Simulation summary

Q: What does HSE06 give for TlAg2UCl8 (P-1)?
A: The theoretical least direct gap is 1.61 eV.